Simulation summary

- ordered Ba0.75Sr0.25NiO2 (space group Imm2, No. 44), ε_[001] = -0.5%, uniaxial: DFT-r2SCAN energy relative to the unstrained cell 0.194 meV/atom, uniaxial stress, positive in tension -0.659 GPa
- WCa2SrN4 (space group Pmn2_1, No. 31): DFT-HSE06 theoretical band gap 3.74 eV